The band of the Si-H stretch of SiH bonded to three Si (3 modes per cell) at the reacting site before the step Si-H* + CoCp2 → Si-C5H5* + CoH(C5H5) on (2×1)-reconstructed Si(100) surface with each dimer atom capped by a single H (simulation cell of 1.2 nm²) was studied in rev-vdW-DF2, where its avg. bond length (stretching bonds) equals 1.505 Å. The recoil ejection of HfBr from the surface of initially bare monoclinic HfO2(-111), then modified (O replaced by 2 Br: 0.8 per nm²) (kick along the outward normal to the group HfBr as a whole with ligands that it shared with its neighbours, which has 6 Hf-O and 1 Br-Hf bonds to the surface and whose Hf lies 2.67 Å below the highest atom, 1.31 nm² cell at 0 K, one trajectory after a recoil of 20.61 eV, the departing fragment being the kicked atoms with any ligands that hung on them, less any that have broken away) was studied in r2SCAN molecular dynamics, where its normal kinetic energy of the departing fragment at 120.48 fs equals 6.35 eV, its normal kinetic energy of the departing fragment at 143.96 fs equals 5.28 eV, its normal kinetic energy of the departing fragment at 170.73 fs equals 4.33 eV, its normal kinetic energy of the departing fragment at 199.67 fs equals 3.62 eV, its normal kinetic energy of the departing fragment at 229.71 fs equals 3.21 eV and its normal kinetic energy of the departing fragment at 262.84 fs equals 3.43 eV. Within r2SCAN+rVV10, the reaction Ni* + 2 HCl(g) + PMe3(g) → Ni vacancy holding 2 H + NiCl2(PMe3)(g) at a top Ni atom (originally bonded to 5 O) on unpassivated NiO(100) surface (cell area 1.38 nm²) (remark: not checked against measurements; a structure isn't fully relaxed; another spin state is close in energy) is found to have an overall reaction energy, normalised to the number of atoms removed of -1.04 eV. Within DFT-HSE06, Ge on Si's site in Si2N2O (space group Cmc21) (net spin 1 μB at charge -1 and 0 μB at charge -2) (remark: one charge is never the lowest (negative U); it has rearranged away from the named sites; the same atoms are lower as another defect; one vibration describes it poorly; such barriers missed their lab check, and real ones can be far lower) is found to have a classical barrier for electron capture at charge state -1 (configuration-coordinate diagram) of 0.12 eV, an electron capture barrier from Marcus theory (initial charge state -1) of 0.03 eV and an Eb (Marcus), hole capture, q = -2 of 0.94 eV. the reaction ScCp3(g) + SiH3N(CH3)2(g) → ScSi(s) + 3 CpH(g) + CH3NCH2(g) + 1/2 H2(g) was studied in r2SCAN+rVV10//rev-vdW-DF2 (remark: this method missed its lab check, putting depositions too far uphill), where its E_elec(products) − E_elec(reactants) equals 3.31 eV, its reaction free energy ΔG(T = 200 °C, pi = 1 bar for each gas) equals 1.39 eV, its reaction free energy ΔG(T = 300 °C, pi = 1 bar for each gas) equals 1.01 eV and its reaction free energy ΔG(T = 400 °C, pi = 1 bar for each gas) equals 0.64 eV. A C atom (bonded to O and W, and to O of the surface) of intact adsorbed W(CO)6 on clean (-111)-oriented monoclinic ZrO2 surface (adsorbate coverage of 0.75 per nm²) was studied in PBEsol ΔSCF on r2SCAN+rVV10 geometries (remark: its lab check passed, but had no case like this; less sure, as electrons probably drifted into a level that the hole pulls down), where its C 1s binding energy (referenced to the vacuum level of the adsorbate-free surface, calibrated to one measured line) equals 292.06 eV. an interstitial Ir atom in borosilicate glass with a B:Si ratio of 4:15 (mean of per-cell minimum-energy sites) was studied in HSE06 on r2SCAN geometries (remark: not checked against measurements; the glass is a bond-switching model; inside a band), where its triple donor level (+3/+2) above Ev equals -0.01 eV. Rh migration by the vacancy mechanism in NbB2 (space group P6/mmm) (on Nb's site, paired with a vacancy of Nb) was studied in RPBE on r2SCAN geometries (remark: not checked against measurements; activation energies built on it missed their lab check), where its activation energy for migration within the (001) plane equals 4.47 eV, its upper limit on the migration energy for diffusion in all three dimensions equals 7.51 eV and its peak energy of the highest impurity–vacancy exchange step, measured from the most strongly bound impurity–vacancy pair equals 1.44 eV. Within TASK on r2SCAN+rVV10 geometries, a metal-ferroelectric-metal stack of (111)-oriented Pca2_1 Hf0.5Zr0.5O2 and Pt(111) electrodes at zero bias (6 cation planes thick, ordered alloy, fcc Pt strained to fit the film, abrupt single-domain model, polarization counted from cubic fluorite, with Ta in place of all the outermost cations and 1/2 O added for each outermost cation at its top interface, polarized away from the top interface) (remark: the same calculation in HSE06 missed its lab check; an electrode reconstructed) is found to have an electron barrier height for polarization directed away from the interface of 2.11 eV, an n-type Schottky barrier with polarisation pointing towards the interface of 2.79 eV, a hole Schottky barrier height with polarization pointing away from the interface of 3.18 eV and a p-type SBH (polarization into the interface) of 2.50 eV. A gain peak (mostly the antisymmetric N-H stretch of hydrogen-bonded NH2 bonded to Si) in the infrared difference spectrum (after less before, reacting groups only, field normal to the surface, 20 cm-1 line width) of the step N-H* + SiMe3(NMe2) → N-SiMe3* + HNMe2 on (10-10) surface of β-Si3N4 bearing 4.5 NH2 and 4.5 NH per square nanometer (simulation cell of 1.3 nm²) was studied in r2SCAN+rVV10 (remark: not checked against measurements; the product may have lower forms), where its per-cell gain in infrared absorption intensity, given as that of one equally tall line equals 8.0 km/mol. Within transition-state theory on r2SCAN+rVV10, the reaction Si-O + HBr → Si-Br + H-O of one molecule with one Si-O bond in HfSiO4 with an amorphous structure (for cleavage of an individual 1.61 Å Si–O bond chosen for a low-lying transition state, target Si bearing 4 O, departing O shared by 1 Si and 1 Hf, bridging angle 109°) (remark: not checked against measurements; a learned potential made the glass; other bonds change too; may be several orders of magnitude too high; the search is unsure in glasses with a metal; rough, as the saddle's unstable mode wasn't resolved; the attacked bond doesn't fully break; a higher saddle may lie on the way; no tunnelling or back reaction) is found to have a log₁₀ of the pseudo-first-order rate constant per bond in s⁻¹, in equilibrium with gas at 1 bar and 25 °C of -2.4. Within DFT-HSE06, N_O with added H near the a-Al2O3/a-InGa3Zn2O8 interface (in the amorphous InGa3Zn2O8, 2.5 Å away from interface 1) (remark: one site in one model; the passivant doesn't stay bonded at the defect) is found to have a net spin moment of the cell at charge +6 of 0.00 Bohr magnetons. the reaction SiBrCl3* → SiBrCl2* + Cl* on Si-terminated ZrSi2(021) (axes c < a < b) was studied in harmonic transition-state theory on RPBE//rev-vdW-DF2 (remark: DFT didn't follow the whole path; the reactant is unbound in this method, so this means little), where its log10(kf/s⁻¹) at 200 °C equals 5.9, its log10(kf/s⁻¹) at 300 °C equals 7.0 and its log10(kf/s⁻¹) at 400 °C equals 7.8. Within RPBE on r2SCAN geometries, Ge_i migration in dimolybdenum carbide (Mo2C) (space group Pbcn) (axes a < c < b) (remark: not checked against measurements) is found to have a migration energy along [001] of 1.04 eV, a 3D migration barrier of 2.05 eV and a highest saddle-point energy along the Ge diffusion path relative to bulk Ge of 5.92 eV. Ga_Si near the SiO2/GaN heterointerface on the polar faces (5.7 Å deep in a-SiO2 on N-face GaN (000-1), interface 2, 4 O neighbours) was studied in TASK (remark: one site in one model; shallow levels aren't counted), where its thermodynamically stable charge state for EF at the GaN valence band maximum equals 0.00 e and its thermodynamically stable charge state at EF = E_CBM in GaN equals -1 e. Within DD-PBE0 on HSE06 geometries, the point defect Pt_Ga in hexagonal gallium nitride (charge -1, spin 1, about C3v symmetry, nucleus: Ga with 4 N at 1.93 to 1.95 Å, 6.38 Å from the atom with the most spin, mean of 6 alike) (remark: the sign means little, as η is near 1) is found to have a ⁶⁹Ga nuclear quadrupole coupling eQV_zz/h of 3.41 MHz.